In the lab, unstrained MgTe (zincblende, F-43m) shows a band gap of 3.4 eV (direct, low temperature). At the mBJ level, B3 MgTe ((001) biaxial strain, ε = -0.8%) shows a computed smallest direct gap of 3.486 eV. According to DFT (PBEsol), LaAlWO6 (P312, No. 149) has a volume of 13 Å³/atom. According to DFT-LDA, CuSbSn (F-43m) has a volume of 22 Å³/atom. At the DFT (r2SCAN) level, ScSn2TaO6 (Amm2) shows an electron effective mass of 0.39 m_e. According to r²SCAN+D3(BJ), YGaAl3N5 (Imm2, No. 44) ((100) biaxial strain, ε∥ = +1.5%, ε⊥ = 0) has a mean electronic relative permittivity of 5.219 and a long-wavelength refractive index (mean over directions) of 2.285. According to DFT (r2SCAN), Nb5Mo3 (Pmm2, No. 25) has a density of states within about 0.2 eV of the Fermi level of 0.746 states/eV per atom. According to MACE-MPA-0 (machine-learned potential), V3MoSi2 (Fmm2, No. 42) has a bulk modulus of 189 GPa. At the OFR2 level, CsRbAuI (F-43m, No. 216) shows a hole mass (harmonic mean over directions) of 0.964 m_e. According to DFT (r2SCAN), GaAl2BSb4 (P3m1, No. 156) has a formation energy of 0.0 eV/atom. At the PET-OMAD-S (machine-learned potential) level, ordered Ga0.8In0.2Sb (Imm2, No. 44) shows a bulk modulus of 46 GPa. Experiment gives B (β-rhombohedral, R-3m) a band gap of 1.56 eV. At the DFT (r2SCAN) level, alpha-B shows a computed band gap of 1.6 eV. At the PBEsol+D3(BJ) level, KHI2 (I4/mcm, No. 140) shows a bulk modulus of 15 GPa. At the DFT (r2SCAN) level, IrSn (Cmcm, No. 63) shows a density of states within about 0.4 eV of the Fermi level of 0.392 states/eV per atom and a highest zone-centre vibration of the computed cell of 202.6 cm⁻¹. At the hybrid DFT (HSE06) level, Al4PAsSb2 (R3m, No. 160) shows a computed smallest direct gap of 1.189 eV. At the DD-r²SCANH level, GaAl2BP4 (P3m1, No. 156) ((0001) biaxial strain, ε∥ = +1.5%, ε⊥ = 0) shows a computed band gap of 1.5 eV. At the N12 level, BeS (P-3m1, No. 164) ((0001) biaxial strain, ε = -3%) shows a computed smallest direct gap of 5.097 eV. At the RPA@r²SCAN level, AuPt2Sn (P4/mmm, No. 123) shows a formation energy of -0.2 eV/atom. At the hybrid DFT (HSE06) level, Cd2Zn2SeTe3 (R3m, No. 160) shows a volume of 31 Å³/atom. When unstrained AlAs (F-43m) is measured, the hole mobility is 100 cm²/(V s) (300 K). When unstrained AlAs (cubic, F-43m) is measured, the electron mobility is 180 cm²/(V s) (300 K). At the PBEsol on HSE06 bands+SOC level, AlAs ((111) biaxial strain, ε = -0.5%) shows an electron mobility at 300 K (mean over directions) of 485.4 cm²/(V s), an electron mobility at 300 K (in the strained plane, on average) of 472.7 cm²/(V s), an electron mobility at 300 K (normal to the strained plane) of 510.9 cm²/(V s), a hole mobility at 300 K (mean over directions) of 231.1 cm²/(V s), a hole mobility at 300 K (in the strained plane, on average) of 286.0 cm²/(V s) and a hole mobility at 300 K (normal to the strained plane) of 121.1 cm²/(V s). At the DFT (r2SCAN) level, FrK2F3 (P-3m1, No. 164) (-1.2% uniaxial strain parallel to [0001]) (remark: without LO-TO splitting) shows a highest zone-center phonon of 270 cm-1. At the DFT (r2SCAN) level, Cd5PbSe4Te2 (P3m1) shows a volume of 33 Å³/atom. According to DFT (r2SCAN), AuBiOS (Cmme, No. 67) has a volume of 18 Å³/atom. In experiments on unstrained PbS (rocksalt, Fm-3m), the smallest direct gap is 0.41 eV (300 K, direct). According to DFT (r2SCAN), galena (PbS) (Fm-3m, No. 225) ((111) biaxial strain, ε = +2%) has a computed smallest direct gap of 0.709 eV. At the r²SCAN-L level, LuZr3In2 (P-3m1, No. 164) (fixed HfZr3In2 cell) shows a density of states within about 0.2 eV of the Fermi level of 0.911 states/eV per atom.